Q: What does PBE+D3 give for Li4SeSO8 [#2] (remark: doubtful: it includes the strain energy of another functional's geometry)?
A: The energy of mixing from Li2SO4 and Li2SeO4 in the P21/c structure is 3.075 meV/atom.